* rock-salt lithium chloride, lead-for-lithium substitution, 1 of 16 replaced: PET-OMat-S (machine-learned potential) energy of substitution 4.44 eV
* CoNi3Si8 [Pm-3m, #221], tin-for-silicon substitution, 1 of 16 replaced: revPBE (remark: doubtful: it includes the strain energy of another functional's geometry) energy of substitution 1.54 eV
* SnGe3Si8 [P3m1], Al substituting for Si (site 4 of 8), 1 in 24: revPBE (remark: doubtful: it includes the strain energy of another functional's geometry) energy of substitution 0.29 eV
* In7PAs6 [R3, #146], zinc-for-indium substitution (site 1 of 3), 1 of 14 replaced: r2SCAN+rVV10 (remark: doubtful: it includes the strain energy of another functional's geometry) energy of substitution 0.78 eV
* potarite (PdHg) [P4/mmm, #123], aluminum-for-mercury substitution, 1 of 16 replaced: DFT (PBEsol) energy of substitution -1.11 eV
* 3C-SiC [F-43m], P substituting for C, 1 in 16: PBEsol+D3 (remark: doubtful: it includes the strain energy of another functional's geometry) energy of substitution 1.81 eV
* Mg4Ag3Au [Im-3m, #229], cadmium-for-magnesium substitution, 1 of 16 replaced: DFT (PBEsol) energy of substitution 0.40 eV
* PbPSe3 [P21/c, #14], iodine-for-selenium substitution (site 1 of 3), 1 of 24 replaced: revTPSS (remark: doubtful: it includes the strain energy of another functional's geometry) energy of substitution 0.91 eV
* Zn3InGaO6 [R3m, #160], cadmium-for-indium substitution, 1 of 4 replaced: revPBE+D3(BJ) (remark: doubtful: it includes the strain energy of another functional's geometry) energy of substitution 2.93 eV
* CaMgAsBr [Pmm2, #25], tellurium-for-arsenic substitution, 1 of 8 replaced: PW91 (remark: doubtful: it includes the strain energy of another functional's geometry) energy of substitution 0.07 eV
* CdZn5S6 [P3m1, #156], arsenic-for-sulfur substitution (site 1 of 6), 1 of 18 replaced: vdW-DF-cx (remark: doubtful: it includes the strain energy of another functional's geometry) energy of substitution 2.73 eV
* ordered Mg0.5Hg0.5Se [P-4m2, #115], antimony-for-selenium substitution, 1 of 16 replaced: PET-MAD-S 1.6 (machine-learned potential) energy of substitution 2.09 eV